First-principles data

Crystal & Space group & Functional & Result \\
\hline
Al5 Ga1 In2 S4 Se2 Te2 & #8 & HSE06+D3 & average nearest-neighbor distance around Te (CN = 3) 2.685 angstrom; average nearest-neighbor distance around Se (CN = 3) 2.505 angstrom \\
Zr2SeTe2S & Cm & r2SCAN+D3(BJ) & average nearest-neighbor distance around Te (CN = 3) 2.915 angstrom; average nearest-neighbor distance around S (CN = 3) 2.550 angstrom \\
Sn6TeS8 & Cm & r2SCAN+rVV10 & average nearest-neighbor distance around Te (CN = 3) 2.906 angstrom; average nearest-neighbor distance around S (CN = 3) 2.679 angstrom \\
Pt1 Ta2 Te6 & #12 & r2SCAN+rVV10 & average nearest-neighbor distance around Te (CN = 3) 2.791 angstrom \\
Nb1 Se1 Te5 Ti2 & #8 & r2SCAN+rVV10 & average nearest-neighbor distance around Te (CN = 3) 2.780 angstrom; average nearest-neighbor distance around Se (CN = 3) 2.561 angstrom \\
Ga2 Ge2 S1 Te1 & #10 & rev-vdW-DF2 & average nearest-neighbor distance around Te (CN = 3) 2.684 angstrom; average nearest-neighbor distance around S (CN = 3) 2.414 angstrom \\
Cu1 Ni2 S4 Te2 & #8 & r2SCAN+D3(BJ) & average nearest-neighbor distance around Te (CN = 3) 2.541 angstrom; average nearest-neighbor distance around S (CN = 3) 2.333 angstrom \\
Bi1 S1 Sb1 Te2 & #8 & rev-vdW-DF2 & average nearest-neighbor distance around Te (CN = 3) 3.099 angstrom \\